r2SCAN run on Sc3Pt2AuIn3 (space group P-62m) finished: interband contribution to ε2 at 3 eV = 14, interband contribution to ε2 at 5 eV = 8.4
r2SCAN run on rhombohedral La₂CuAl₆Si₄ (space group R3̄m) finished: interband contribution to ε2 at 3 eV = 19, interband contribution to ε2 at 5 eV = 8.6
r2SCAN run on tetragonal Y₂RhSi₂ (space group P4/mbm) finished: interband contribution to ε2 at 3 eV = 12, interband contribution to ε2 at 5 eV = 8.8
r2SCAN run on rhombohedral Sr₂Mg₅Zn₁₂ (space group R3̄m) finished: interband contribution to ε2 at 3 eV = 11, interband contribution to ε2 at 5 eV = 2.8
r2SCAN run on monoclinic YAu₈Ga₂ (space group C2/m) finished: interband contribution to ε2 at 0.5 eV = 66, interband contribution to ε2 at 0.75 eV = 55, interband contribution to ε2 at 1 eV = 48, interband contribution to ε2 at 1.25 eV = 44, interband contribution to ε2 at 1.5 eV = 34, interband contribution to ε2 at 2 eV = 21
r2SCAN run on ZrNiSb (space group Pnma) finished: interband contribution to ε2 at 3 eV = 13, interband contribution to ε2 at 5 eV = 10
r2SCAN run on tetragonal TaRh₂Zn (space group I4/mmm) finished: interband contribution to ε2 at 0.5 eV = 18, interband contribution to ε2 at 0.75 eV = 22, interband contribution to ε2 at 1 eV = 30, interband contribution to ε2 at 1.25 eV = 24, interband contribution to ε2 at 1.5 eV = 18, interband contribution to ε2 at 2 eV = 16
r2SCAN+U run on cubic Mn₂Rh₂O₇ (space group Fd3̄m) finished: interband contribution to ε2 at 0.5 eV = 36, interband contribution to ε2 at 0.75 eV = 24, interband contribution to ε2 at 1 eV = 16, interband contribution to ε2 at 1.25 eV = 10, interband contribution to ε2 at 1.5 eV = 9.2, interband contribution to ε2 at 2 eV = 4.8